Computed values

| formula | space group | case | functional | remark | result | experimental value |
|---|---|---|---|---|---|---|
| Ge1 O8 Sn2 Zr1 | Cmm2 | - | DFT-LDA | - | calculated min. direct gap 2.147 eV | - |
| Al1 In4 P3 Sb2 | Cm | - | PET-OMat-S+D3(BJ) (machine-learned potential) | without LO-TO splitting | top zone-centre optical mode 404 cm⁻¹ | - |
| Ge4S2SeTe | Pm | +1% uniaxial strain along [100] | rev-vdW-DF2 | - | cell volume per atom 23.8 Å3/atom | - |
| α-tungsten trioxide | P4/nmm | +3% uniaxial strain along [110] | GW (G₀W₀@PBE) | - | calculated min. direct gap 0.833 eV | unstrained WO3 (P21/c): smallest direct gap = 3.5 eV (direct optical gap, photoelectrochemical) |
| hafnium titanium zirconium oxide (HfTiZr2O8) | P-42m | - | DFT (PBE) | - | cell volume per atom 11.0 Å3/atom | - |
| hafnium tantalum niobium carbide (Hf2Ta3NbC6) | Pm | -1% biaxial strain in the (001) plane | r2SCAN meta-GGA | - | a 5.484 Å; length of lattice vector b 3.166 Å; lattice parameter c 7.868 Å; density ρ 12.94 g/cm^3; average distance from each atom to its closest neighbor 2.235 Å; d_min(Nb–first shell) 2.238 Å | - |
| lanthanum lutetium oxide | P3m1 | +0.8% biaxial strain in the (0001) plane | DFT (PBEsol) | - | cell volume per atom 14.2 Å3/atom | - |
| magnesium zinc tin oxide (MgZnSn2O6) | R3 | - | DFT (PBEsol) | - | density ρ 6.165 g/cm^3; average distance from each atom to its closest neighbor 2.037 Å; a 5.292 Å; lattice parameter c 14.10 Å; mean Mg-site bond distance (CN = 6) 2.122 Å | - |